amorphous-phase InGaZnO4, O atom (bonded to 1 In, 1 Ga and 2 Zn; 3.98 Å from the defect) at interstitial H (charge -1; as H on metal; nearest metals Zn at 1.7 Å, Zn at 1.7 Å, Ga at 2.2 Å, In at 2.8 Å and In at 3.0 Å) by HSE06 on r2SCAN geometries (remark: such values missed their lab check; a learned potential made the glass; usually not the lowest form at this charge) → quadrupole coupling C_Q of ¹⁷O 3.45 MHz
amorphous In-Ga-Zn oxide (In:Ga:Zn = 5:1:6), O atom (of a hydroxyl; neighbours Zn at 2.03 Å (which has 4 O), Ga at 2.08 Å (5 O), In at 2.51 Å (5 O); H at 0.978 Å; 0.98 Å from the defect) at interstitial H (charge -1; as a hydroxyl; nearest metals Zn at 2.4 Å, Ga at 2.5 Å, Zn at 2.6 Å, In at 2.8 Å and In at 3.0 Å) by DFT (r2SCAN) (remark: such values missed their lab check; a learned potential made the glass; it may ionize in a larger cell; metals trap two of the electrons, and in HSE06 such forms are almost never as stable as charge +1) → quadrupole coupling C_Q of ¹⁷O -6.18 MHz, field-gradient asymmetry η 0.39
In-Ga-Zn oxide (amorphous, 4:1:1 metal atomic ratio), O atom (neighbours Zn at 2.02 Å (which has 4 O), In at 2.13 Å (5 O), In at 2.23 Å (5 O), In at 2.26 Å (5 O); 2.54 Å from the defect) at interstitial H (charge -1; as H on metal; nearest metals In at 1.8 Å, In at 2.0 Å, In at 2.9 Å, In at 3.0 Å and Ga at 3.0 Å) by DFT (r2SCAN) (remark: such values missed their lab check; a learned potential made the glass; usually not the lowest form at this charge; the sign means little, as η is near 1) → quadrupole coupling C_Q of ¹⁷O -1.50 MHz, field-gradient asymmetry η 0.99